{"formula": "AcInN2", "sg": "Pna21", "xc": "HSE06", "enthalpy of formation [eV/atom]": -0.51}
{"formula": "SnHf2", "sg": "Pnma", "xc": "r²SCAN", "V/N [Å^3/atom]": 21.5}
{"formula": "K2S", "sg": "Pnma", "xc": "r²SCAN+rVV10", "ρ [g/cm³]": 2.05, "formation energy ΔE_cp relative to the most competing phases [meV atom⁻¹]": 7, "cohesive energy [eV/atom]": 2.90, "experiment": "K2S (Fm-3m): density 1.74 g/cm³, cohesive energy 2.89 eV per atom (heats of formation)"}
{"formula": "Os4Re4HfScHo2(11-22) surface", "sg": "P3m1", "xc": "r²SCAN", "surface energy γ [J/m²]": 2.64}
{"formula": "Sc8InSe6S6", "sg": "C2/m", "xc": "r²SCAN", "theoretical VBM–CBM gap [eV]": 0.00}
{"formula": "InK3Sb2", "sg": "P2_1/c", "xc": "r²SCAN+rVV10", "net spin moment [Bohr magnetons per atom]": 0.00}
{"formula": "Hf12O23", "sg": "P1", "xc": "r²SCAN", "enthalpy of formation [eV/atom]": -3.68}
{"formula": "CoGa3O6", "sg": "P21/m", "xc": "r²SCAN+U", "incompressibility [GPa]": 187}
{"formula": "Hf4KRbSb4ON", "sg": "P4/mmm", "xc": "r²SCAN", "net spin moment [Bohr magnetons per atom]": 0.00}
{"formula": "Bi2Y2Sr9Se9", "sg": "C2/m", "xc": "r²SCAN", "net spin moment [Bohr magnetons per atom]": 0.00}
{"formula": "Ca3GeSe2S2", "sg": "Cm", "xc": "G0W0 with spin-orbit coupling", "theoretical VBM–CBM gap [eV]": 1.92}
{"formula": "BeAg24Ca7F48", "sg": "Cm", "xc": "r²SCAN", "V/N [Å^3/atom]": 15.5}
{"formula": "MnCr", "sg": "Pm-3m", "xc": "r²SCAN", "incompressibility [GPa]": 84}
{"formula": "Al2Ru2Sc(001) surface", "sg": "I4/mmm", "xc": "learned potential, on a structure that it relaxed and DFT didn't", "CO adsorption energy E_ads by machine-learned force field (MLFF-optimised geometry, not re-optimised with DFT) [eV]": -0.71}
{"formula": "MoFe7P8Se8", "sg": "P1", "xc": "r²SCAN", "V/N [Å^3/atom]": 15.1}
{"formula": "Ba11Hf5S23", "sg": "P-1", "xc": "r²SCAN+rVV10", "V/N [Å^3/atom]": 27.5}
{"formula": "NbGa4Zn8Sb3N16(1-11) surface", "sg": "P1", "xc": "r²SCAN", "remark": "may be polar", "surface energy γ [J/m²]": 1.39}
{"formula": "Al5AgS8", "sg": "P-42m", "xc": "r²SCAN+rVV10", "ρ [g/cm³]": 2.78, "formation energy ΔE_cp relative to the most competing phases [meV atom⁻¹]": 29, "cohesive energy [eV/atom]": 4.45, "experiment": "Ag0.5Al2.5S4 (alloy, spinel, Fd-3m): density 3.26 g/cm³ (X-ray density)"}
{"formula": "AlFeLa2O6", "sg": "R32", "xc": "r²SCAN", "maximum magnetic moment on an individual atom [Bohr magnetons]": 3.82, "saturation magnetization [T]": 0.00, "lowest energy among non-FM spin configurations, referenced to FM [meV per magnetic atom]": -192}
{"formula": "Al6ZnRu5", "sg": "Immm", "xc": "r²SCAN", "ρ [g/cm³]": 7.57, "formation energy ΔE_cp relative to the most competing phases [meV atom⁻¹]": -24, "cohesive energy [eV/atom]": 5.25, "DOS(E_F) [per eV per atom]": 0.22}
{"formula": "Al7Ga2As9", "sg": "P6_3cm", "xc": "HSE06", "theoretical VBM–CBM gap [eV]": 2.22}
{"formula": "WSc2C2(131) surface", "sg": "C2/c", "xc": "r²SCAN", "surface energy γ [J/m²]": 1.68}
{"formula": "GaW15", "sg": "Pm-3m", "xc": "r²SCAN", "V/N [Å^3/atom]": 15.8}
{"formula": "NbTaN2(011) surface", "sg": "Imm2", "xc": "r²SCAN", "surface energy γ [J/m²]": 3.18}
{"formula": "MnRbAs", "sg": "P4/nmm", "xc": "r²SCAN+rVV10", "ρ [g/cm³]": 4.56, "formation energy ΔE_cp relative to the most competing phases [meV atom⁻¹]": -138, "cohesive energy [eV/atom]": 3.11}
{"formula": "Rb2CaCdF6", "sg": "Pmc21", "xc": "r²SCAN", "V/N [Å^3/atom]": 17.3}
{"formula": "Al2ScSe4", "sg": "R-3m", "xc": "vdW-DF-cx", "net spin moment [Bohr magnetons per atom]": 0.00}
{"formula": "GaNiLa(001) surface", "sg": "P4/nmm", "case": "nonmagnetic calculation", "xc": "r²SCAN", "work function Φ [eV]": 2.17}
{"formula": "Ti2SrBaO6(110) surface", "sg": "P4/mmm", "xc": "r²SCAN", "surface energy γ [J/m²]": 1.25}
{"formula": "Fe2Ga", "sg": "Pnma", "case": "(210) surface", "xc": "RPBE", "RPBE-calculated nitrogen adsorption energy ΔE_N* [eV]": -0.45}
{"formula": "NbZr2C3", "sg": "P6_3/mmc", "xc": "r²SCAN", "net spin moment [Bohr magnetons per atom]": 0.00}
{"formula": "Bi2Ge2O7", "sg": "I-42d", "xc": "r²SCAN", "net spin moment [Bohr magnetons per atom]": 0.00}